Computed values

Fe₂Co₃, (0001)-oriented film, roughly 8 Å in thickness, a {111} face of the cubic parent, outermost cobalt substituted with nickel by PBEsol -> net moment 1.89 μB/atom
Rh₃Ni (space group I4/mmm) by optPBE-vdW -> net moment 0.13 μB/atom
EuMgAl3 (space group F222) by SCAN+rVV10 -> net moment 1.41 μB/atom
LiTiSi₂O₆ clinopyroxene (space group C2/c) by PBEsol+U -> net moment 0.10 μB/atom
(110)-oriented Sc₄AgCu surface (space group P4/mmm), 9.1 Å slab by HSE06 -> net moment 0.11 μB/atom
V₂Fe₅Pt (space group C222) by r2SCAN (remark: doubtful) -> net moment 1.14 μB/atom
TiPd₃Zn₂ (space group P4/mmm) by AM05 -> net moment 0.03 μB/atom
SrVO3 (space group P21/m) by PBEsol -> net moment 0.20 μB/atom